| Formula | Symmetry | Functional | Remark | Result | lab value |
|---|---|---|---|---|---|
| CoSb2 | I4/mcm | HSEsol | - | calculated E$_{gap}$ 0.00 eV | CoSb2 (P21/c): band gap 0.17 eV (thermal gap) |
| ZrTi$_{3}$Pb$_{2}$O$_{4}$ (zirconium titanium lead oxide) | Amm2, orthorhombic | r²SCAN+rVV10 | - | ΔH$_{f}$ -2.13 eV/atom | - |
| NaMgRhH$_{6}$ (sodium magnesium rhodium hydride) | F$\bar{4}$3m, cubic | DFT-r2SCAN | - | direction-averaged hole mass m$_{h}$ (harmonic mean) 0.786 m₀ | - |
| Ge$_{5}$Sn | I$\bar{4}$m2, tetragonal | DFT (LDA) | - | average DOS within approximately ±0.2 eV of the Fermi level 0.056 states/eV per atom | - |
| KCu$_{2}$VO$_{4}$ (potassium copper vanadium oxide) | I$\bar{4}$2m, tetragonal | DFT-HSE06 | - | ΔH$_{f}$ -1.59 eV/atom | - |
| A15 Cr$_{3}$Pt | Pm$\bar{3}$n, cubic | PBEsol+DMFT | - | largest screened d-shell local moment in the paramagnetic phase 0.614 μ_B; maximum equal-time d-shell moment 2.148 μ_B; quasiparticle mass renormalization 1.641 | - |
| CrNiSe2 | P-31m | DFT (LDA) | not the ground state | average DOS within approximately ±0.4 eV of the Fermi level 0.871 states/eV per atom; spin polarization around the Fermi energy -7.19 %; largest atomic spin magnetic moment 2.305 μ_B | - |
| HgInGaTe$_{4}$ (mercury indium gallium telluride) | I$\bar{4}$, tetragonal | DFT (LDA) | - | calculated E$_{gap}$ 0.55 eV | - |